- InBi3 in P-3m1: r2SCAN+rVV10 bulk modulus 34 GPa
- ScTiB4 (scandium titanium boride) in P6/mmm, No. 191, spin-orbit: if heavy: r²SCAN resistivity at 300 K of a square wire 8 nm wide in r2SCAN, with any correction for spin-orbit coupling 18.1 μΩ cm
- InGaO3 in R-3: r²SCAN energy of formation -1.93 eV per atom
- Fe2Al2SiB6 in Cmmm, No. 65, (1 0 1) slab: PBEsol work function 4.38 eV